1. Hf2Ti2VN5 (space group C2/m, No. 12), ε_biax = +2% in the (001) plane: DFT (PBEsol) density of states within about 0.2 eV of the Fermi level 0.401 states/eV per atom, energy relative to the unstrained cell 14.33 meV/atom, mean in-plane stress, positive in tension 11.22 GPa
2. WSiC2 (space group P63mc, No. 186), ε_biax = -3.6% in the (10-10) plane: DFT (PBEsol) density of states within about 0.2 eV of the Fermi level 0.444 states/eV per atom